Task: estimate the DFT-r2SCAN result for Rh3Mo on amorphous HfO2 (remark: a learned potential made the glass).
Answer: work function Φ of the detached electrode 4.44 eV and unrelaxed work of separation 1.86 J/m^2

Q: What does DFT-r2SCAN give for MgTa in contact with amorphous Al<sub>2</sub>O<sub>3</sub> (remark: a learned potential made the glass)?
A: The work function Φ of the detached electrode is 3.38 eV and the unrelaxed work of separation is 1.75 J/m^2.

Q: What does DFT-r2SCAN give for AlNi on amorphous HfO2 (remark: a learned potential made the glass)?
A: The work function Φ of the detached electrode is 4.25 eV and the unrelaxed work of separation is 2.15 J/m^2.

Task: estimate the DFT-r2SCAN result for Sb3Au on amorphous HfO2 (remark: a learned potential made the glass).
Answer: work function Φ of the detached electrode 4.49 eV and unrelaxed work of separation 0.395 J/m^2